DFT results

[r2SCAN meta-GGA] BaYPd2Ga2 [P-3m1]: resistivity times mean free path, ρλ (along c) = 32.49 10⁻¹⁶ Ω m²